{"formula": "La2MgNiO6", "sg": "R-3", "case": "Cr_Ni center", "xc": "r2SCAN with HSE06 band edges", "remark": "Its formation energy is below zero at every Fermi level, so either the crystal takes up this defect in bulk, or a competing phase that would limit it isn't listed", "charge-state transition level (2+/1+) referenced to the VBM [eV]": 0.94, "charge-state transition level (2+/1+) under the CBM [eV]": 1.74, "charge-state transition level (1+/0) referenced to the VBM [eV]": 1.45, "charge-state transition level (1+/0) under the CBM [eV]": 1.22, "charge-state transition level (0/1-) referenced to the VBM [eV]": 2.27, "charge-state transition level (0/1-) under the CBM [eV]": 0.41}
{"formula": "MgZn7O8", "sg": "Cm", "case": "(001) surface, ending in Zn2O2 over Zn2O2 and Zn2O2, from the bulk band edges", "xc": "r2SCAN", "conduction band minimum below the vacuum level [eV]": 4.79}